r2SCAN meta-GGA gives GaZnRuNi [Pmmm, #47] an elastic constant (C44) of 71.3 GPa, an elastic constant (C55) of 125 GPa and an elastic constant (C66) of 136 GPa.